Calculated properties

* the gas-phase protolysis W(CH3)6 + HI → W(CH3)5I + CH4: PW6B95-D3(BJ)//ωB97X-D3(BJ) (remark: the same calculation in ωB97M-V missed its lab check on transition metals' reaction enthalpies) H(products) − H(reactants) at 298 K -150.9 kJ/mol
* near-interface oxygen vacancy in the a-Al2O3/ZnO(11-20) stack, 5.6 Å into the ZnO from interface 2, at a site bonded to 4 Zn: HSE06 (remark: one site in one model; this method missed its lab check; includes rebonding) configuration-coordinate difference ΔQ between the +2 and 0 charge states 12.3 amu^½ Å
* subsurface nitrogen occupying an interstitial position in Si-terminated tetragonal WSi2(112), the most weakly bound atom of an adsorbed layer of 4.8 N atoms/nm² (4 per cell), with the others left on the surface, most stable site 2.15 to 4.3 Å deep: RPBE on rescaled rev-vdW-DF2 geometries (remark: the same calculation in rev-vdW-DF2 missed its lab check on pure metals) energy relative to the N adatom 3.08 eV
* non-crystalline Ga-Zn oxide of metal composition Ga:Zn = 5:1, O atom (bonded to 3 Ga; 2.82 Å from the defect) at an O vacancy (charge 0; the missing O was bonded to 3 Ga; nearest metals Ga at 1.5 Å, Ga at 1.7 Å, Ga at 2.4 Å, Ga at 3.1 Å and Ga at 3.4 Å): HSE06 on r²SCAN geometries (remark: such values missed their lab check; a learned potential made the glass) ¹⁷O NMR quadrupolar coupling parameter C_Q 3.60 MHz
* amorphous In-Zn oxide (In:Zn = 5:1), O atom (bonded to 3 In and 1 Zn at 2.02 to 2.19 Å), defect-free, quenched sample 6: LAK on r²SCAN geometries (remark: such values missed their lab check; a learned potential made the glass) ¹⁷O NMR quadrupolar coupling parameter C_Q -1.45 MHz
* magnesium aluminate spinel, scandium-for-magnesium substitution: r2SCAN Bader charge of the Sc atom in charge state +1 2.08 e
* non-crystalline In-Zn oxide of metal composition In:Zn = 2:1, O atom (bonded to 3 In; 1.73 Å from the defect) at interstitial H (charge -1; as a hydroxyl; nearest metals Zn at 2.4 Å, In at 2.8 Å, In at 2.9 Å, In at 3.0 Å and In at 3.1 Å): r2SCAN (remark: not checked against measurements; a learned potential made the glass; metals trap two of the electrons, and in HSE06 such forms are almost never as stable as charge +1; without the cell's charged background, about 0.2 eV higher per unit of positive charge; with the core hole its sign may differ) O 1s binding energy shift without final-state effects, relative to the O average in the defect-free film -0.08 eV, change in the atom's initial-state O 1s binding energy on introducing the defect 0.32 eV
* a Si vacancy with 3 N in place of 3 C beside it near the interface of SiO2 on the polar faces of 4H-SiC, 3.2 Å into the 4H-SiC from interface 1, the Si face, (0001), of 4H-SiC against SiO2: HSE06 (remark: one site in one model) total spin magnetic moment (q = 0) 1 μ_B, Hirshfeld spin population of the most spin-polarized atom, C, charge state 0 0.64 μ_B